Compound, System, Theory, Remark, Result
"Ru (0001), bare", "MoCl5 adsorbed on a full inhibitor layer of pyridine (bound by pyridine → pyridine*; 2.5 per nm²), at a gas pressure of 10 Pa, in a 1.57 nm² simulation cell", transition-state theory on r2SCAN+rVV10, not checked against measurements; with estimated vibrations, "common logarithm of the fraction of sites occupied by the intact molecule at equilibrium at 400 °C, disregarding reactions 0.0"
"Cu (111), bare", "RuO4 adsorbed on a full inhibitor layer of butanoic acid (bound by nPrCOOH → C4H7O2* + ½ H2; 6.1 per nm²), less one molecule per cell,, at a gas pressure of 10 Pa, in a 1.48 nm² simulation cell", transition-state theory on optB88-vdW//r2SCAN+rVV10, "not checked against measurements; it binds more strongly between the inhibitors; the adsorbed precursor is ionized, so this holds only at about one per cell; with estimated vibrations", "common logarithm of the fraction of sites occupied by the intact molecule at equilibrium at 250 °C, disregarding reactions -4.0"
"W (110), bare", "MoCl5 adsorbed on a full inhibitor layer of bis(dimethylamino)dimethylsilane (bound by SiMe2(NMe2)2 → SiC4H12N* + C2H6N*; 1.3 per nm²), at a gas pressure of 10 Pa, in a 1.48 nm² simulation cell", transition-state theory on rev-vdW-DF2//r2SCAN+rVV10, "not checked against measurements; the adsorbed precursor is ionized, so this holds only at about one per cell; with estimated vibrations", "common logarithm of the fraction of sites occupied by the intact molecule at equilibrium at 400 °C, disregarding reactions -1.6"
bare TiN(100), "tricarbonyl(trimethylenemethane)ruthenium adsorbed on a full inhibitor layer of methanethiol (bound by MeSH → CH3S* + ½ H2; 6.2 per nm²), less one molecule per cell,, 1.78 nm² cell, gas at 10 Pa", transition-state theory on r2SCAN+rVV10, not checked against measurements; with estimated vibrations, "common logarithm of the fraction of sites occupied by the intact molecule at equilibrium at 250 °C, disregarding reactions -11.1"
"amorphous Si3N4 film surface with NH2 and NH site densities of 4.3 and 4.3 nm⁻², respectively", "tricarbonyl(trimethylenemethane)ruthenium adsorbed on a full inhibitor layer of methanesulfonic acid (bound by MeSO3H + NH2* → CH3SO3* + NH3; 3.4 per nm²), less one molecule per cell,, at a gas pressure of 10 Pa, in a 1.16 nm² simulation cell", transition-state theory on rev-vdW-DF2//r2SCAN+rVV10, not checked against measurements; one patch of a glass that a learned potential made; the slab has a lower form; with estimated vibrations, "common logarithm of the fraction of sites occupied by the intact molecule at equilibrium at 250 °C, disregarding reactions -8.9"
a-HfO2 (6.7 OH/nm²), "H2O adsorbed on a full inhibitor layer of hexanethiol (bound by HexSH + OH* → C6H13S* + H2O; 4.2 per nm²), at a gas pressure of 10 Pa, in a 1.19 nm² simulation cell", transition-state theory on rev-vdW-DF2//r2SCAN+rVV10, r2SCAN+rVV10 missed its lab check on layers' densities and losses; one patch of a glass that a learned potential made, "common logarithm of the fraction of sites occupied by the intact molecule at equilibrium at 250 °C, disregarding reactions -6.8"
"Mo (110), bare", "MoO2Cl2 adsorbed on a full inhibitor layer of trichloro(propyl)silane (bound by Si(nPr)Cl3 → SiC3H7* + 3 Cl*; 2.0 per nm²), less one molecule per cell,, at a gas pressure of 10 Pa, in a 1.54 nm² simulation cell", transition-state theory on optB88-vdW//r2SCAN+rVV10, "not checked against measurements; the inhibitors move aside, over an unknown barrier; the reference layer relaxed to a lower form; with estimated vibrations", "common logarithm of the fraction of sites occupied by the intact molecule at equilibrium at 400 °C, disregarding reactions 0.0"
a-SiO2 (4.1 OH/nm²), "MoO2Cl2 adsorbed on a full inhibitor layer of trimethoxy(propyl)silane (bound by Si(nPr)(OMe)3 + H* → SiC5H13O2* + CH4O; 2.8 per nm²), at a gas pressure of 10 Pa, in a 1.45 nm² simulation cell", transition-state theory on ωB97M-V//r2SCAN+rVV10, not checked against measurements; one patch of a glass that a learned potential made; the slab has a lower form; with estimated vibrations, "common logarithm of the fraction of sites occupied by the intact molecule at equilibrium at 400 °C, disregarding reactions -9.9"